Within r²SCAN, ScRu$_{3}$Ge (space group P2$_{1}$/m, monoclinic) is found to have a formation energy per atom of -0.26 eV per atom.
Fe$_{7}$CoB$_{16}$ (space group Pm, monoclinic) was studied in r²SCAN, where its formation energy per atom equals -0.12 eV per atom.
Within r²SCAN, Cu$_{2}$NbO$_{3}$ (space group C2/m, monoclinic) is found to have a formation energy per atom of -1.53 eV per atom.
BaAgBi (space group P6$_{3}$/mmc, hexagonal) was studied in r2SCAN+rVV10, where its formation energy per atom equals -0.79 eV per atom.
Within r²SCAN, Mg$_{5}$VO$_{6}$ (space group P4/mmm, tetragonal) is found to have a formation energy per atom of -2.84 eV per atom.
Within r²SCAN, Sr3CaAl2Ru2O12 (space group P42/nnm) is found to have a formation energy per atom of -2.60 eV per atom.
ScTeI (space group Pmmn) was studied in r2SCAN+rVV10, where its formation energy per atom equals -1.43 eV per atom.
Within r²SCAN, Al$_{2}$NbO$_{5}$ (space group P2$_{1}$/c, monoclinic) is found to have a formation energy per atom of -3.07 eV per atom.